Formula, Space group, Theory, Remark, Formation energy per atom [eV atom⁻¹]
Os4GeSi3, R3, PBE, -, -0.23
NaLuMn6O8, R3, PBE+U, -, -2.10
LuTaO4, Imm2, MACE-MPA-0+D3(BJ) (machine-learned potential), -, -3.40
W3Ni2, I4/mmm, WC, doubtful: it includes the strain energy of another functional's geometry, 0.00
ordered Cd0.625Zn0.375Se, Cm, PBE, -, -0.64
Ta2NbBiO10, Amm2, r2SCAN+D3(BJ), doubtful: it includes the strain energy of another functional's geometry, -2.30
InGe2TaO6, P4/mmm, PBEsol, -, -1.51
GeBi2Se2Te2, I-4m2, PBE+SOC, doubtful: it includes the strain energy of another functional's geometry, -0.09